Simulation summary

LaGdS3 (Pnma) was studied in r2SCAN shifted to the HSE06 gap, where its n(0) equals 2.62, its ion-clamped dielectric constant equals 6.87, its optical constant n at 589 nm equals 2.85, its birefringence Δn at long wavelengths equals 0.039, its optical birefringence at 589 nm equals 0.049 and its direct-transition absorption onset at α = 1 × 10⁴ cm⁻¹ equals 2.42 eV. Within r2SCAN+U, Cs2CrCl5·4H2O (C2/c, No. 15) is found to have a modulus of elasticity in shear of 8.1 GPa, an elastic modulus (E) of 20.4 GPa, a Poisson's ratio of 0.27, a ρ_calc of 2.59 g/cc, a bulk modulus (K) of 14.1 GPa and a universal anisotropic index of 0.42. Within DFT-r2SCAN, KNaO4 (P2/c, No. 13) is found to have a shortest O–O distance of 1.33 Å, a closest Na–O contact distance of 2.44 Å and a closest K–O contact distance of 2.69 Å. Pt2RhTa (I4/mmm, No. 139) was studied in DFT-r2SCAN, where its N(EF) with SOC equals 0.59 per eV per atom and its E_coh with spin-orbit coupling equals 6.48 eV atom⁻¹. Within r2SCAN+U, Fe4O15Sr5W (C2/m, No. 12) is found to have a width of the fully spin-polarized energy window below the VBM of 0.33 eV and a conduction band edge splitting ΔEc between spin channels of 1.46 eV. Within r2SCAN shifted to the HSE06 gap, H6MgRb2Sr (Fm-3m, No. 225) is found to have a direct-transition absorption onset at α = 10 × 10⁴ cm⁻¹ of 4.82 eV, a direct absorption coefficient at 589 nm of 0.00 per μm and a theoretical maximum power conversion efficiency of a 0.5 μm thick solar cell from direct absorption of 0.0 %. Within r2SCAN+rVV10, C15H11NO4 (P-1, No. 2) is found to have an effective mass of electrons at an angle of 15° to the normal of the ab plane of 2.4 mₑ, an effective electron mass at 14° to the a direction of 3.2 mₑ and a conduction-band effective mass at 15° to the b direction of 13 mₑ. C8H5NO3 (P2_1/c, No. 14) was studied in r2SCAN+rVV10, where its ΔEf equals -0.13 eV atom⁻¹. Within r2SCAN+rVV10 shifted to the HSE06 gap, C13H17NO4S (P2_1, No. 4) is found to have a direct-transition absorption onset at α = 1 × 10⁴ cm⁻¹ of 5.29 eV, a calculated optical absorption onset relative to Eg of 0.01 eV, a direct-transition absorption onset at α = 10 × 10⁴ cm⁻¹ of 5.29 eV, a direct absorption coefficient at 589 nm of 0.00 per μm and a theoretical maximum power conversion efficiency of a 0.5 μm thick solar cell from direct absorption of 0.0 %. Within DFT-r2SCAN, GaIn4Sn (C2/m, No. 12) is found to have a hyperbolic bandwidth of 0.00 eV and a ⟨ε2^inter⟩ (800–2500 nm) of 85. Within r2SCAN shifted to the HSE06 gap, CaF5Sc (C2/c, No. 15) is found to have a n(0) of 1.43, an ion-clamped dielectric constant of 2.03, an optical constant n at 589 nm of 1.43, a birefringence Δn at long wavelengths of 0.040, an optical birefringence at 589 nm of 0.042 and a V-number of 86. Within DFT-r2SCAN, Cu5Sn (C2, No. 5) is found to have an ε1 at 633 nm of -13 and an ε″(633 nm) of 8.6. Al9PtSr (P6_3/mmc, No. 194) was studied in DFT-r2SCAN, where its spectral reflectance R(λ) at 450 nm equals 69 %, its spectral reflectance R(λ) at 550 nm equals 65 %, its spectral reflectance R(λ) at 633 nm equals 66 % and its spectral reflectance R(λ) at 650 nm equals 65 %. Cu3O12Te2Zn3 (I2_13, No. 199) was studied in r2SCAN+U, where its modulus of the Cu atomic spin moment with SO coupling equals 0.72 μ_B. Within DFT-r2SCAN, NiSn3Sr2 (Fmmm, No. 69) is found to have an interband ε2 at 3 eV of 10 and an interband ε2 at 5 eV of 5.9. IrMoNb2 (P4/mmm, No. 123) was studied in DFT-r2SCAN, where its hyperbolic bandwidth equals 0.00 eV and its ⟨ε2^inter⟩ (800–2500 nm) equals 55.